trigonal ErYCu2O4 (P-3m1, No. 164) | DFT-r2SCAN | valence-band hole effective mass within the ab plane: 2.6 m_e | c-axis hole mass mh,c: 13 m_e
monoclinic KCrP2Se4S3 (C2, No. 5) | r²SCAN+rVV10 | mh* (13° from c): 2.5 m_e | mh* (13° from a*): 4.6 m_e | hole effective mass along the b axis: 17 m_e
C7H15BrN2O (P21) | r²SCAN+rVV10 | hole effective mass along the b axis: 6.9 m_e | mh* (7° from c): 17 m_e | mh* (7° from a*): 32 m_e
Sr2VMoO6 (Cmmm) | r²SCAN+U | hole effective mass along the b axis: 0.84 m_e | a-axis hole mass mh,a: 1.2 m_e
monoclinic Pb(N3)Cl (P2_1/m, No. 11) | DFT-r2SCAN | a-axis hole mass mh,a: 0.42 m_e | hole effective mass along the b axis: 1.5 m_e | effective hole mass along the ab-plane normal: 19 m_e
trigonal CoCrO4H2 (P-3m1, No. 164) | r²SCAN+U | valence-band hole effective mass within the ab plane: 5.1 m_e
tetragonal ordered Mg0.5Zn0.5Po (I-42d, No. 122) | r²SCAN+rVV10 | valence-band hole effective mass within the ab plane: 0.63 m_e | c-axis hole mass mh,c: 0.60 m_e
AuIn5Te8 (C2) | r²SCAN+rVV10 | mh* (5° from a*): 0.26 m_e | hole effective mass along the b axis: 0.67 m_e | mh* (5° from c): 1.2 m_e
KRuCl6 (R-3) | r²SCAN+rVV10 | valence-band hole effective mass within the ab plane: 3.9 m_e | c-axis hole mass mh,c: 6.5 m_e
monoclinic TlSrTaS4 (P2_1/m, No. 11) | r²SCAN+rVV10 | hole effective mass along the b axis: 0.54 m_e | hole effective mass along [10−1]: 3.3 m_e | hole mass mh at 13 degrees from [101]: 8.3 m_e
monoclinic HgCd2S3 (Cc, No. 9) | r²SCAN+rVV10 | mh* (2° from c*): 0.74 m_e | hole effective mass mh* at 2° from [100]: 0.86 m_e | hole effective mass along the b axis: 0.88 m_e
monoclinic TaVRu2Sb2 (Pm, No. 6) | DFT-r2SCAN | mh* (12° from c): 0.75 m_e | mh* (12° from a*): 0.77 m_e | hole effective mass along the b axis: 0.80 m_e